| compound | system | functional | remark | core-level O 1s binding energy (from the vacuum level of the adsorbate-free surface, calibrated to one measured line) [eV] | core-level O 1s binding-energy shift (relative to the substrate's own line) [eV] |
|---|---|---|---|---|---|
| hydroxylated α-Al2O3(0001), with 15.3 bridging OH per nm² | O atom (bonded to C and In; accepting an H bond from O; one of 6 alike) of intact adsorbed In(acac)3, coverage 0.73 per nm² | HSE06 ΔSCF on r2SCAN+rVV10 geometries | its lab check passed, but had no case like this | 535.80 | 1.65 |